Computed values

formula	symmetry	system	method	remark	result	measured
SrPd2Sn4	Cmcm	(111) surface	r2SCAN+rVV10	-	surface energy γ 1.02 J m⁻²	-
galenobismutite (PbBi$_2$S$_4$)	-	-	AMSET without the carriers' screening of phonons (r2SCAN's bands fitted to HSE06's, with spin-orbit coupling)	-	n-type carrier mobility at 900 K computed with AMSET 7 cm²/Vs; maximum n-type power factor at 900 K (AMSET) 3.2 μW/(cm K²); n-type Seebeck coefficient S (10¹⁹ cm⁻³, 900 K, AMSET) -368 μV/K; zT_max (n-type, 900 K, assumed κ$_{lat}$) 0.25; electron drift mobility along the second-best axis at T = 900 K from AMSET 5 cm²/Vs; inverse electron lifetime due to polar phonons in the impurity-free crystal at 900 K 329.3 per ps	-
tetragonal Ba1 Cu2 O2	I4$_1$/amd	-	hybrid DFT (HSE06)	-	magnetization M 0.00 μ_B/atom	-
monoclinic Ba2 P2 Se6	P2$_1$/c	-	hybrid DFT (HSE06)	-	theoretical smallest direct gap 3.22 eV	-
orthorhombic Pd3 Ru3 Ta2	Pmmm	-	DFT (PBEsol)	-	mass density 14.05 g/cm^3; ΔE vs. competing phases 36 meV per atom; total DOS at the Fermi energy 0.66 per eV per atom	-
MgZnTeS	R3m	-	DD-RSH-CAM with spin-orbit coupling	-	theoretical E$_{gap}$ 2.62 eV	-
Ta8Al	R-3	-	r2SCAN+D4	-	formation energy per atom -0.03 eV per atom	-
monoclinic O15 Ra3 Ta4 Ti1(001)	Pc	-	DFT (r2SCAN)	may be polar	surface energy γ 0.93 J m⁻²	-
AgSbSe	Pnma	-	hybrid DFT (HSE06)	-	theoretical E$_{gap}$ 0.61 eV	-
hexagonal In1 Ni6 Ta1	P6$_3$/mmc	-	DFT (r2SCAN)	-	spectral width of the hyperbolic region 0.00 eV; C* value in CIELAB colour space 2; CIE 1976 lightness (L*) 82; red–green coordinate a* 2; b* 0.0; minimum plasma energy over polarizations 2.04 eV	-
cubic Ni7 Re1(111)	Fm-3m	-	DFT (r2SCAN)	-	surface energy γ 2.22 J m⁻²	-
NdZnAsO	P4/nmm	-	Boltzmann equation in the hybrid HSE06	-	relative coherence contribution to the lattice thermal conductivity at 300 K (HSE06) 1.96 %; HSE06 Boltzmann-transport lattice thermal conductivity anisotropy (highest/lowest direction) at 300 K 2.76; phonon thermal conductivity κ$_{ph}$ in the direction where it is lowest, from the Boltzmann equation with HSE06 at 300 K 2.86 W m⁻¹ K⁻¹; mode-averaged phonon linewidth normalized by frequency at 300 K with the HSE06 hybrid functional 1.7 %; HSE06-BTE ⟨κ$_l$⟩ at 300 K 6.22 W m⁻¹ K⁻¹	-
tetragonal Pd5 Se4	I4/m	-	DFT (r2SCAN)	-	magnetization M 0.00 μ_B/atom	-
Chevrel LiMo$_6$Se$_8$(10-11)	-	-	DFT (r2SCAN)	-	E$_{vac}$ − E$_F$ 5.22 eV	-
monoclinic Ge1 Sc2 Te4	C2/m	temperature: 300	hybrid DFT (HSE06)	-	HSE06 κ$_{ph}$(300 K) along the crystallographic c axis from the Peierls–Boltzmann equation 0.84 W m⁻¹ K⁻¹	-
monoclinic Hf1 O4 Zn2	C2/m	-	AMSET without the carriers' screening of phonons (r2SCAN's bands fitted to HSE06's, with spin-orbit coupling)	-	fraction of electron scattering due to polar phonons in the pure crystal at 900 K 98 %; ratio of the maximum n-type power factor along the best axis to the worst-axis power factor at the same carrier concentration (AMSET, 900 K) 1.3; AMSET-calculated best-axis power factor (PF) at 900 K, maximized over electron concentration 2.4 μW/(cm K²); AMSET n-type conductivity at 900 K for n = 10¹⁹ cm⁻³ 13 S/cm; AMSET-calculated mobility at 900 K for an electron concentration of 10¹⁹ cm⁻³ 8 cm²/Vs	-
rhombohedral Ru1 Sc2 Zn3	R-3m	-	DFT (r2SCAN)	-	B$_0$ 120 GPa	-
cubic Al1 Co6 Sc12(321)	Im-3	-	DFT (r2SCAN)	-	E$_{vac}$ − E$_F$ 3.50 eV	-
Mg3Al2N4	C2/c	-	MPB, on r2SCAN with the gap of HSE06	-	minimum center-to-center spacing of two waveguides at a wavelength of 532 nm 855 nm	-
orthorhombic Mg1 S2 Zn1	Pna2$_1$	-	DFT (r2SCAN)	-	theoretical smallest direct gap 3.49 eV	-
α-V$_2$O$_5$	Pmmn	-	r2SCAN+U with independent particles and r2SCAN+U's gap	-	spread in the absorption edge across light polarizations 0.10 eV; independent-particle electronic dielectric constant 5.67; linear absorption coefficient at a wavelength of 589 nm 0.00 per μm	electronic permittivity 4
hexagonal Bi1 C2 Zr3	P6$_3$/mmc	-	DFT (r2SCAN)	-	modulus of rigidity (G) 83 GPa; modulus of elasticity 210 GPa	-
trigonal Bi4 Te1	P-3m1	-	Boltzmann equation in r2SCAN+rVV10	-	proportion of κ$_L$ due to wave-like phonon tunnelling at 300 K (Boltzmann equation, r2SCAN) 8.98 %; r2SCAN+vdW average phonon linewidth-to-frequency ratio at 300 K 1.4 %	-
trigonal Bi2 Sn2 Te5	P-3m1	-	r2SCAN+rVV10	-	cutoff MFP giving half of the total lattice thermal conductivity at 300 K by the BTE with the r2SCAN meta-GGA 10.8 nm; 4-phonon to total scattering rate ratio for heat-carrying modes (phonon BTE, r2SCAN, 300 K) 12.0 %; lattice contribution to the thermal conductivity at 300 K, maximized over direction (Boltzmann equation, r2SCAN functional) 1.32 W m⁻¹ K⁻¹	-